Simulation summary

formula	symmetry	system	functional	remark	result
AlAs4NSb4	I-4, no. 82	[110] axis strained by +1%, remaining dimensions unchanged	PET-OMAD-S (machine-learned potential)	-	elastic strain energy 0.417 meV/atom; axial stress under uniaxial loading (tensile positive) 0.566 GPa
Mn2Sb2Sr	P-3m1, no. 164	under biaxial strain of +2% in the (0001) plane, other dimensions fixed	SevenNet-l3i5 (machine-learned potential)	not the ground state	elastic strain energy 5.430 meV/atom; mean in-plane stress σ∥ (positive = tensile) 1.477 GPa
cristobalite-type AlPO4	I-4	+2.25% uniaxial strain along [100]	DFT-PBEsol	-	elastic strain energy 0.625 meV/atom; axial stress under uniaxial loading (tensile positive) 1.071 GPa
AsBiCaO6	P312, no. 149	-0.5% isotropic strain within the (11-20) plane	DFT-PBEsol	-	elastic strain energy 0.329 meV/atom; mean in-plane stress σ∥ (positive = tensile) -0.809 GPa
Cd2Te3Zn	P3m1, no. 156	+1% isotropic strain within the (0001) plane	Stillinger-Weber (force field)	-	elastic strain energy 1.747 meV/atom; mean in-plane stress σ∥ (positive = tensile) 0.876 GPa
ordered Sn0.1Ge0.3Si0.6	I-4m2, no. 119	uniaxially strained by -3% along [110]	PET-MAD-S 1.6 (machine-learned potential)	-	elastic strain energy 5.148 meV/atom; axial stress under uniaxial loading (tensile positive) -2.439 GPa
Ca3GeO8Sr3	C2/m, no. 12	under biaxial strain of +3% in the (001) plane, other dimensions fixed	rigid-ion Morse (force field)	-	elastic strain energy 18.03 meV/atom; mean in-plane stress σ∥ (positive = tensile) 5.691 GPa
ordered Mg0.25Zn0.75S0.5Se0.5	R3m, no. 160	uniaxially strained by +1% along [0001]	DFT (LDA)	-	elastic strain energy 0.694 meV/atom; axial stress under uniaxial loading (tensile positive) 1.065 GPa
titanium(IV) oxide-II	-	-1.5% isotropic strain within the (001) plane	MACE-MPA-0 (machine-learned potential)	-	elastic strain energy 4.661 meV/atom; mean in-plane stress σ∥ (positive = tensile) -4.851 GPa
SrMg2P2	P-3m1	+0.8% uniaxial strain along [0001]	PET-MAD-S 1.6+D3(BJ) (machine-learned potential)	-	elastic strain energy 0.455 meV/atom; axial stress under uniaxial loading (tensile positive) 0.770 GPa
ordered GaP0.5As0.25Sb0.25	P3m1, no. 156	uniaxially strained by +2% along [1-100]	CAM-B3LYP	-	elastic strain energy 4.066 meV/atom; axial stress under uniaxial loading (tensile positive) 2.833 GPa
CdHg2ZnTeS3	Amm2	+4.5% shear strain between [010] and [001]	DFT-r2SCAN	-	elastic strain energy 4.618 meV/atom; σ_shear 1.246 GPa
Be2Se4TeZn3	R3m, no. 160	-2% isotropic strain within the (11-20) plane	DFT-r2SCAN	-	elastic strain energy 7.460 meV/atom; mean in-plane stress σ∥ (positive = tensile) -2.806 GPa
ordered Sn0.25Si0.25Ge0.5	Pmm2, no. 25	[100] axis strained by -2.4%, remaining dimensions unchanged	SCAN+rVV10	-	elastic strain energy 6.390 meV/atom; axial stress under uniaxial loading (tensile positive) -3.413 GPa
magnesium carbodiimide (MgCN2)	R-3m, no. 166	+0.5% isotropic strain within the (11-20) plane	DFT-r2SCAN	-	elastic strain energy 0.413 meV/atom; mean in-plane stress σ∥ (positive = tensile) 1.507 GPa
As3B2Ga4Sb3	P3m1, no. 156	under biaxial strain of +1.5% in the (0001) plane, other dimensions fixed	MACE-MPA-0 (machine-learned potential)	-	elastic strain energy 3.832 meV/atom; mean in-plane stress σ∥ (positive = tensile) 1.735 GPa